First-principles data

C14H18O8 (P21) by r²SCAN+rVV10 shifted to the HSE06 gap → refractive index at long wavelengths 1.59, electronic permittivity 2.53, refractive index at 589 nm 1.61, birefringence at long wavelengths 0.064, birefringence at 589 nm 0.072, Abbe number 54